Computed values

Task: estimate the r2SCAN+rVV10 result for CaSe$_3$Sn$_2$ (P$\bar{3}$m1).
Answer: theoretical density 5.29 g/cm³ and E$_{coh}$ per atom 3.90 eV per atom

Q: What does DFT (r2SCAN) give for Al$_2$MgSe$_4$ (P3m1)?
A: The theoretical density is 3.98 g/cm³, the energy relative to competing phases is 51 meV per atom and the E$_{coh}$ per atom is 3.83 eV per atom.

Task: estimate the DFT (PBE) result for Mg$_2$SiY (Cmcm).
Answer: theoretical density 3.09 g/cm³, energy relative to competing phases 160 meV per atom, E$_{coh}$ per atom 3.24 eV per atom and DOS at the Fermi level 0.84 per eV per atom

Q: What does DFT (r2SCAN) give for Na2CS3 (C2/c)?
A: The theoretical density is 1.66 g/cm³, the energy relative to competing phases is 169 meV per atom and the E$_{coh}$ per atom is 3.63 eV per atom.

Task: estimate the r2SCAN+U result for Co$_2$Cs$_3$Fe$_3$O$_{10}$ (C2).
Answer: theoretical density 3.96 g/cm³

Q: What does DFT (r2SCAN) give for Ti2FeSi2 (P4/mbm)?
A: The theoretical density is 4.93 g/cm³, the E$_{coh}$ per atom is 5.34 eV per atom and the DOS at the Fermi level is 0.421 per eV per atom.

Q: What does r2SCAN+rVV10 give for cesium monoxide (Cs$_2$O) (P2$_1$/c)?
A: The theoretical density is 5.05 g/cm³, the energy relative to competing phases is 34 meV per atom and the E$_{coh}$ per atom is 2.63 eV per atom.
Experiment gives Cs2O (hexagonal, R-3m) a density of 4.65 g/cm³ (298 K) and a cohesive energy of 2.4995 eV per atom (0 K).

Q: What does r2SCAN+D4 give for Cl$_3$F$_3$S (I$\bar{4}$)?
A: The theoretical density is 1.86 g/cm³ and the energy relative to competing phases is 77 meV per atom.